Calculated properties

| Crystal | System | Theory | Remark | Result |
|---|---|---|---|---|
| gas-phase reaction SiMe3Et → SiMe2Et + Me | - | ωB97M-V//PBE0-D3(BJ) | - | bond-breaking enthalpy at 298 K 395.4 kJ/mol; ΔG_rxn at 298 K and 1 bar 345 kJ/mol; ΔG_rxn at 500 K and 1 bar 310 kJ/mol; ΔG_rxn at 700 K and 1 bar 275 kJ/mol |
| an isolated pair of neutral N and Hf atoms | lowest electronic state found, positive if the Hf end is positive | scalar-relativistic r2SCAN | - | μ(R = 1.1 Å) -0.99 D; μ(R = 1.2 Å) 0.21 D; μ(R = 1.3 Å) 1.50 D; μ(R = 1.4 Å) 2.70 D; μ(R = 1.5 Å) 3.72 D |
| isolated Ar⁰–Cr⁰ atom pair | lowest-energy state found, with respect to the isolated atoms | scalar-relativistic PBE0 | not checked against measurements | energy relative to the separated atoms at R = 3 Å 0.107 eV |
| the first transition state in the aqueous oxidation of the Si-H bond of Si-H at a corner of a ten-atom cage cut from silicon and capped with H, as on a (111) face (a cluster model of silicon) by H2O2 | 3 further explicit waters, etchant at 1 mol/L, multistep oxidation; at this point: Si-O forms and 2 H transfers | ωB97M-V/SMD//B3LYP-D4 | - | Si–H(leaving group) Wiberg bond index 0.91; IAO-derived charge of the silicon center 0.29 e; charge of the departing H atom in the intrinsic atomic orbital basis -0.13 e; Wiberg bond index of the forming Si–O bond 0.27 |
| the reaction Ta(N(CH3)2)(NH2)* → Ta(HN(CH3)2)(NH)* on N-terminated ε-TaN(10-11) | - | rev-vdW-DF2 | this method missed its lab check | activation energy from the adsorbed reactant 1.60 eV |
| adsorbate-free Cu (111) facet | Ge atom (bonded to 4 F, and to Cu of the surface) of intact adsorbed GeF4, 1.14 nm⁻² coverage | RPBE ΔSCF on r2SCAN+rVV10 geometries | not checked against measurements; a 3p hole stands in for the 3d one; at best metastable, as a reacted form is lower | germanium 3d5/2 core-electron binding energy shift (ΔCEBE) from Ge bonded to 4 F in gaseous GeF₄, after addition of the work function of the surface without adsorbate -6.11 eV |
| Al-substituting Rh at the [001] symmetric tilt Σ5 (310) grain boundary in CsCl-type RhAl | substituting on the most open Al site, one antisite atom per 0.84 nm² | r²SCAN | not checked against measurements | E_seg vs. substitutional solute in bulk RhAl (E_seg < 0: segregation favored) -0.91 eV |
| glassy InGaZnO₄ | Zn atom (bonded to 4 O; 2.83 Å from the defect) at an O vacancy (charge 0; the missing O was bonded to 1 In and 3 Zn; nearest metals Zn at 1.6 Å, In at 1.7 Å, Zn at 1.8 Å, Zn at 2.8 Å and Zn at 3.3 Å) | LAK on r2SCAN geometries | such values missed their lab check; a learned potential made the glass; includes a lasting rearrangement of the glass | ⁶⁷Zn quadrupole coupling C_Q (eQV_zz/h) -18.0 MHz |